Cd on the Pt site (Cd_{Pt}) (next to 3 Pt and 3 Te) in mitrofanovite Pt₃Te₄ in R3̄m (1 in 12) was studied in DFT (PBEsol), where its density of states within about 0.4 eV of the Fermi level equals 0.358 states/eV per atom.

ordered Ta₀.₈Nb₀.₂(001) surface in I4/m (8.2 Å film) was studied in HISS (remark: doubtful), where its density of states within about 0.2 eV of the Fermi level equals 0.583 states/eV per atom.

Within MS0, NbRhNi(100) surface in Amm2 (17.3 Å film) is found to have a work function of 4.4 eV.

Within DFT-LDA, the (010) surface of CaIr2B2 in Fddd (6.9 Å film) (remark: doubtful: it includes the strain energy of another functional's geometry) is found to have a surface energy of 2.2 J/m2.

A thin (112̄0)-oriented layer of CuCoS₂ (about 12 Å thick (on the ordered crystal's own axes)) was studied in HSEsol, where its electron affinity equals 5.0 eV.

Within HSE12, CdHgZn2Te2Se2 in Pm is found to have a computed band gap of 1.5 eV.

Within WC, Sr on the Ba site (Sr_{Ba}) in BaZn₂ in Imma (1 in 8) is found to have a density of states within about 0.4 eV of the Fermi level of 0.642 states/eV per atom.

Co₂Se₃(0001) surface in R3̄c (10.3 Å film) was studied in HSE06 hybrid DFT (remark: doubtful: it includes the strain energy of another functional's geometry), where its surface energy equals 1.1 J/m2.

Within DFT (PBEsol), a neutral W vacancy (next to 4 Ta, 1 V and 9 W) in TaVW4 in P4/mmm (24-atom cell, from the pure elements) is found to have a formation energy of 3.9 eV.

A two-dimensional structure of WMoS₃Se in C2/m (3 layers) was studied in r2SCAN+D3(BJ), where its cleavage energy equals 0.5 J/m2.

Within DFT (PBEsol), BaCuZn₂(112̄0) surface in R3m (8.6 Å film) is found to have a surface energy of 0.8 J/m2.

Sc₈InS₄(101) surface in I4/m (3.4 Å film) was studied in r2SCAN meta-GGA, where its work function equals 3.1 eV.